Calculated properties

Task: estimate the PBEsol result for LuV (space group R-3m) (remark: not the ground state).
Answer: electronic DOS g(EF) 1.488 states/eV per atom, avg. Fermi velocity vF 2.792 10⁵ m/s, spin polarization P close to the Fermi level 26.93 % and largest local magnetic moment (spin contribution) 1.530 μ_B

Q: What does LDA give for RuB4 (space group Pnnm) (on the lattice of FeB4)?
A: The N(E) within ~0.2 eV of EF is 0.228 states/eV per atom.

Task: estimate the GFN1-xTB (tight binding) result for trigonal GeSi5 (space group P3m1).
Answer: mh* (harmonic average over directions) 0.281 m_e

Q: What does PBE give for trigonal ordered Sc0.5Al0.5N (space group P3m1)?
A: The wavenumber of the lowest-lying optical phonon at the Brillouin zone centre (negative if imaginary) is 201.7 cm^-1 and the mean electronic dielectric constant ε∞ is 5.878.